Computed values

When a vacancy of Si next to a vacancy of Si in diamond cubic Si (space group Fd-3m) (net spin 1 μB at charge -1 and 0 μB at charge -2) is calculated with DD-r2SCAN (remark: the spin is unsure; may be a broken-symmetry spin state), the transition level above valence band (-1/-2) is 0.90 eV and the transition level below conduction band (-1/-2) is 0.25 eV.